DFT results

With PBEsol, we obtain for the (110) surface of RuCo2Al3 (P4/mmm) (6.1 Å film) a work function of 4.89 eV.
With r2SCAN, we obtain for the (100) facet of orthorhombic Ta-Co compound Ta5Co (#65) (slab thickness = 9.1 Å) a mean distance to the closest neighbouring atom of 2.685 Å, a slab thickness between the outermost nuclei of 6.995 Å and a smallest interatomic separation of 2.527 Å.
With r2SCAN, we obtain for the Va_{La}× defect (site 3 of 4) in monoclinic lanthanum bismuth oxide (La2BiO5) (#5) (32-atom supercell, elemental reference states) (remark: doubtful: a reported test of magnetic order or of stability may not show what is said of it) a formation energy E_f of 12.08 eV.
With HSE06, we obtain for the Va_{In}× defect (site 1 of 6) in triclinic In6AlP5Sb2 (#1) (28-atom supercell, elemental reference states) (remark: doubtful: it includes the strain energy of another functional's geometry) a formation energy E_f of 3.35 eV.
Calculations on the Nb_{i}× defect in trigonal ordered TiTa0.5Nb0.5C (#156) (48-atom supercell, elemental reference states) with r2SCAN yield a formation energy E_f of 3.60 eV.
Calculations on cubic rubidium rhodium hydride (Rb3RhH6) (#225) with MS0 yield an electron band mass of 0.58 m₀.
Calculations on the (100) surface of CaScTaIr2 (I-4m2) (8.7 Å film) with HSE06 yield a mean density of states in a window of roughly ±0.2 eV centred on EF of 0.668 states/eV per atom.
Calculations on the (010) facet of orthorhombic Mg-La-Y-Ir compound Mg3LaY2Ir3 (#38) (slab thickness = 18.8 Å) with mBEEF yield a mean density of states in a window of roughly ±0.2 eV centred on EF of 0.457 states/eV per atom.